Calculated properties

With DFT-PBEsol, we obtain for Al4 N1 P2 Sb1 (space group Amm2, no. 38) (+3% [010]/[001] shear strain) a density of states within about 0.2 eV of the Fermi level of 0.185 states/eV per atom, an energy relative to the unstrained cell of 2.861 meV/atom and a shear stress of 1.603 GPa.